DFT results

(1 0 0) AgIn8 surface (space group I4/mmm, tetragonal), 19.6 Å thick film by DFT (PBEsol) → density of states within about 0.2 eV of the Fermi level 0.411 states/eV per atom
CrGa2S4 (space group P-3m1, trigonal) by r²SCAN+rVV10 → density of states within about 0.2 eV of the Fermi level 0.520 states/eV per atom, spin polarisation near the Fermi level 76.84 %, largest spin moment on one atom 3.493 μB, orbital moment of the most magnetic element -0.019 μB
(1 0 0) AuGa surface (space group Pnma, orthorhombic), 9.1 Å thick film by DFT (r2SCAN) (remark: doubtful) → density of states within about 0.2 eV of the Fermi level 0.341 states/eV per atom
(0 0 1) TaW2Mo8 surface (space group C2/m, monoclinic), 11.9 Å thick film by DFT (PBEsol) → density of states within about 0.2 eV of the Fermi level 0.682 states/eV per atom
La3Pt2Ge4 (space group C2/m) by hybrid DFT (HSE06) → density of states within about 0.2 eV of the Fermi level 0.370 states/eV per atom
(1 1 0) Sr2AgZn surface (space group P4/mmm, tetragonal), 8.2 Å thick film by DFT (LDA) (remark: doubtful) → density of states within about 0.2 eV of the Fermi level 0.728 states/eV per atom
LaIr2Al2 (space group P4/nmm, tetragonal) by MS-B86bl → density of states within about 0.2 eV of the Fermi level 0.462 states/eV per atom
ZrTaC2 (space group Pmmn), (010) surface, 9.1 Å film by optB88-vdW → density of states within about 0.2 eV of the Fermi level 0.203 states/eV per atom
IrRh2In3, thin (010)-oriented layer, t_film ≈ 13 Å, surface ∥ parent {110}_cubic, outermost In → Zn by HISS+SOC → density of states within about 0.2 eV of the Fermi level 0.303 states/eV per atom
BaPd2P4 (space group I4/mmm, tetragonal) by r²SCAN-L → density of states within about 0.2 eV of the Fermi level 0.268 states/eV per atom
FeSi2 (space group P4/mmm), (110) surface, 5.7 Å film by optB86b-vdW → density of states within about 0.2 eV of the Fermi level 0.828 states/eV per atom
(1 0 0) LaMnFeSi2 surface (space group I-4m2, tetragonal), 7.9 Å thick film by DFT (PBEsol) → density of states within about 0.2 eV of the Fermi level 0.727 states/eV per atom, spin polarisation near the Fermi level -19.22 %, largest spin moment on one atom 2.537 μB
(1 1 0) RuIr2NiAl4 surface (space group P4mm, tetragonal), 6.3 Å thick film by DFT (PBEsol) → density of states within about 0.2 eV of the Fermi level 0.557 states/eV per atom
Ti2Pt, thin (100)-oriented layer, film thickness ~8 Å by MS0 → density of states within about 0.2 eV of the Fermi level 0.999 states/eV per atom
Y2Al3Si2 (space group C2/m), (001) surface, 19.3 Å film by DFT (PBEsol) → density of states within about 0.2 eV of the Fermi level 0.424 states/eV per atom
FeIr2Pt, (100) film, about 8 Å thick, with Mn for the outermost Fe by hybrid DFT (HSE06) → density of states within about 0.2 eV of the Fermi level 0.517 states/eV per atom, spin polarisation near the Fermi level -6.60 %, largest spin moment on one atom 4.390 μB
Sc4InAl, (11-20) film, about 7 Å thick, with Ga for the outermost Al by vdW-DF3-opt2 → density of states within about 0.2 eV of the Fermi level 1.410 states/eV per atom
(1 1 0) ordered Hf0.2Ti0.8C surface (space group I4/mmm, tetragonal), 6.6 Å thick film by r²SCAN+rVV10 → density of states within about 0.2 eV of the Fermi level 0.180 states/eV per atom
(0 0 1) Sr2AlO4 surface (space group I4/mmm, tetragonal), 12.4 Å thick film by hybrid DFT (HSE06) → density of states within about 0.2 eV of the Fermi level 0.743 states/eV per atom
(10-10) Y6MnAs2 surface (space group P-62m, hexagonal), 13.5 Å thick film by DFT (r2SCAN) → density of states within about 0.2 eV of the Fermi level 0.543 states/eV per atom, spin polarisation near the Fermi level 11.69 %, largest spin moment on one atom 3.818 μB
(1 0 0) RhCu3 surface (space group I4/mmm, tetragonal), 3.7 Å thick film by r²SCAN+SOC → density of states within about 0.2 eV of the Fermi level 0.740 states/eV per atom
PtSeTe (space group P-3m1, trigonal), nanosheet, 3 layers thick by DFT (LDA) → density of states within about 0.2 eV of the Fermi level 0.333 states/eV per atom
Pd3Te2 (space group R32, rhombohedral) by hybrid DFT (HSE06) → density of states within about 0.2 eV of the Fermi level 0.286 states/eV per atom
(1 0 0) MgZrSb surface (space group P4/nmm, tetragonal), 10.8 Å thick film by WC → density of states within about 0.2 eV of the Fermi level 0.511 states/eV per atom
TiNbMo4 (space group Cmmm), (100) surface, 8.9 Å film by SG4 → density of states within about 0.2 eV of the Fermi level 0.888 states/eV per atom
(1 0 0) MoRu2Ni surface (space group Imm2, orthorhombic), 5.4 Å thick film by r²SCAN+rVV10 → density of states within about 0.2 eV of the Fermi level 1.349 states/eV per atom
(11-20) Mg2Pd3Sn2 surface (space group R3m, rhombohedral), 6.7 Å thick film by hybrid DFT (HSE06) → density of states within about 0.2 eV of the Fermi level 0.394 states/eV per atom
(1 1 0) TaVW4 surface (space group P4/mmm, tetragonal), 8.9 Å thick film by BEEF-vdW → density of states within about 0.2 eV of the Fermi level 0.753 states/eV per atom
(0 0 1) Mg2PdSn2 surface (space group I41/amd, tetragonal), 14.7 Å thick film by N12 → density of states within about 0.2 eV of the Fermi level 0.443 states/eV per atom
RbO2F2 (space group C2/m) by HSEsol → density of states within about 0.2 eV of the Fermi level 0.590 states/eV per atom
(0 1 0) MgV2Se4 surface (space group C2/m, monoclinic), 5.1 Å thick film by rMS-RPBEl → density of states within about 0.2 eV of the Fermi level 0.106 states/eV per atom, spin polarisation near the Fermi level -49.60 %, largest spin moment on one atom 2.054 μB
Ni3Fe (space group R-3m, rhombohedral) by DFT (r2SCAN) → density of states within about 0.2 eV of the Fermi level 0.930 states/eV per atom, mean Fermi velocity 3.451 10⁵ m/s, spin polarisation near the Fermi level -70.35 %, largest spin moment on one atom 2.898 μB [measured: Ni3Fe (phase not stated): ordered moment 2.91 μB (for Fe)]